{"compound": "bare (100) face of TiN", "system": "reaction [C6H9]* + RuO4 → [C6H9]O2RuO2* at a full inhibitor layer of 1-hexyne (bound by BuCCH → C6H9* + ½ H2; 5.6 per nm²), less one molecule per cell,, lateral cell area 1.78 nm², under 10 Pa of gas", "method": "transition-state theory on rev-vdW-DF2//r2SCAN+rVV10", "remark": "not checked against measurements; an unconfirmed saddle; its electronic state is in doubt; other bonds change too; with estimated vibrations", "log10 of the reverse rate constant in s⁻¹ (250 °C)": 9.8, "log10 of the reaction probability per collision (250 °C)": 0.0}
{"compound": "bare tungsten(110)", "system": "reaction [C6H6N]* + HfCp2Me2 → Me* + [C6H6N]Hf(C5H5)2Me* (HfCp2Me2 = bis(cyclopentadienyl)dimethylhafnium) at a full inhibitor layer of aniline (bound by aniline → C6H6N* + ½ H2; 2.7 per nm²), lateral cell area 1.48 nm², under 10 Pa of gas", "method": "transition-state theory on rev-vdW-DF2//r2SCAN+rVV10", "remark": "not checked against measurements; from a constrained structure, not a true saddle; with estimated vibrations", "log10 of the reverse rate constant in s⁻¹ (250 °C)": 9.6}
{"compound": "bare copper(111)", "system": "reaction C8H17S* + H2O → OctSH + OH* at a full inhibitor layer of 1-octanethiol (bound by OctSH → C8H17S* + ½ H2; 6.1 per nm²), lateral cell area 1.48 nm², under 10 Pa of gas", "method": "transition-state theory on rev-vdW-DF2//r2SCAN+rVV10", "remark": "r2SCAN+rVV10 missed its lab check on layers' densities and losses; a higher saddle may lie on the way; a lower path may exist", "log10 of the reverse rate constant in s⁻¹ (250 °C)": 10.7, "log10 of the reaction probability per collision (250 °C)": -16.6}
{"compound": "bare ruthenium(0001)", "system": "reaction RuO4 → RuO3* + O* at a full inhibitor layer of benzenethiol (bound by PhSH → C6H5S* + ½ H2; 1.9 per nm²), lateral cell area 1.57 nm², under 10 Pa of gas", "method": "transition-state theory on optB88-vdW//r2SCAN+rVV10", "remark": "not checked against measurements; an unconfirmed saddle; its electronic state is in doubt; the inhibitors move aside, over an unknown barrier; with estimated vibrations", "log10 of the reverse rate constant in s⁻¹ (250 °C)": 5.6, "log10 of the reaction probability per collision (250 °C)": 0.0}
{"compound": "bare molybdenum(110)", "system": "reaction MoCl5 → MoCl4* + Cl* at a full inhibitor layer of pinacolborane (bound by HBpin → BC6H12O2* + ½ H2; 2.6 per nm²), lateral cell area 1.54 nm², under 10 Pa of gas", "method": "transition-state theory on rev-vdW-DF2//r2SCAN+rVV10", "remark": "not checked against measurements; each molecule is taken to wait as the bound ion; from a constrained structure, not a true saddle; other bonds change too; the top may be a constrained point on the way into the layer; with estimated vibrations", "log10 of the reverse rate constant in s⁻¹ (400 °C)": -15.3}